(2,4-dimethylpentadienyl)(ethylcyclopentadienyl)ruthenium adsorbed on bare θ-TaN(0001), ending in Ta, adsorbed as the whole molecule, 1.12 per square nanometre by vdW-DF2 (remark: the same calculation in r2SCAN+rVV10 missed its lab check; partly dissociated, with a bond stretched by over 18%; the surface is metastable, as it has a lower form; at best metastable, as a reacted form is lower in r2SCAN+rVV10) -> adsorption energy (negative if bound) -2.67 eV
β-Si$_3$N$_4$(0001) with 6.0 NH$_2$/nm² and 6.0 NH/nm², band of the rock of SiH3 bonded to N (mixed with the bend of NH bonded to two Si; one mode per cell) at the reacting site after the step N-H* + SiH3(NiPr2) → N-SiH3* + HNiPr2, 1.5 nm² per periodic cell by r2SCAN+rVV10 (remark: such values missed their lab check in r2SCAN+rVV10; the product may have lower forms) -> harmonic vibrational frequency 727 1/cm, harmonic frequency ω of the deuterated analog (D for H) 545 1/cm